| crystal | space group | theory | photon energy at which the direct absorption coefficient reaches 1 μm⁻¹ [eV] | computed blueshift of the absorption onset from the bandgap [eV] | photon energy at which the direct absorption coefficient reaches 10 μm⁻¹ [eV] | direct absorption coefficient at 589 nm [per μm] | ideal solar cell efficiency η (thickness L = 0.5 μm, direct absorption) [%] |
|---|---|---|---|---|---|---|---|
| Rb3Cd2Br3Cl4 | Immm | r2SCAN+rVV10 shifted to the HSE06 gap | 3.63 | 0.51 | 5.43 | 0.00 | 0.6 |